Formula & Symmetry & Case & experiment & Method & Result \\
\hline
FeCl3 & P-62c, hexagonal & - & FeCl3 (R-3): density = 2.9 g/cm³ (given as specific gravity), cohesive energy = 1180.8 kJ/mol (298.15 K, atomisation enthalpy at 298 K) & r2SCAN+rVV10 & crystal density 3.08 g/cc; cohesive energy per atom 3.33 eV/atom \\
LiCuO & I4/mmm, tetragonal & - & - & r²SCAN & crystal density 4.27 g/cc; cohesive energy per atom 4.07 eV/atom \\
K3InF6 & P21/c & - & - & GGA-PBE & crystal density 3.07 g/cc; E_hull (compound itself excluded from the hull) -38 meV per atom; cohesive energy per atom 3.93 eV/atom \\
LaCo4B & Cmmm, orthorhombic & no spin & - & r²SCAN & crystal density 8.55 g/cc; cohesive energy per atom 4.79 eV/atom; DOS(E_F) 1.29 per eV per atom \\
Nb3MoCo8Al4 & Pm-3m, cubic & - & - & r²SCAN & crystal density 7.64 g/cc; E_hull (compound itself excluded from the hull) 7 meV per atom; cohesive energy per atom 5.22 eV/atom; DOS(E_F) 0.17 per eV per atom \\
VCl4 & P2/m, monoclinic & - & - & r2SCAN+U+rVV10 & crystal density 2.76 g/cc; E_hull (compound itself excluded from the hull) -15 meV per atom \\
CuZnAlCrSe4 & C2, monoclinic & - & - & r2SCAN+rVV10 & crystal density 4.89 g/cc; cohesive energy per atom 3.67 eV/atom; DOS(E_F) 0.136 per eV per atom \\
ZnTe2O5 & Pbcn, orthorhombic & - & - & r²SCAN & crystal density 5.68 g/cc; E_hull (compound itself excluded from the hull) 25 meV per atom; cohesive energy per atom 3.74 eV/atom \\
CaBiF7 & C2/c, monoclinic & - & - & r²SCAN & crystal density 4.97 g/cc; cohesive energy per atom 3.93 eV/atom \\
Sc5NiPb3 & P63/mcm, hexagonal & - & - & r²SCAN & crystal density 7.47 g/cc; E_hull (compound itself excluded from the hull) 8 meV per atom; cohesive energy per atom 4.26 eV/atom; DOS(E_F) 0.70 per eV per atom \\
Ta4W3BH & Amm2, orthorhombic & - & - & r²SCAN & crystal density 16.39 g/cc; cohesive energy per atom 7.26 eV/atom; DOS(E_F) 0.63 per eV per atom \\
CsFe2As2 & I4/mmm & - & - & DFT-LDA & crystal density 6.51 g/cc; DOS(E_F) 0.85 per eV per atom \\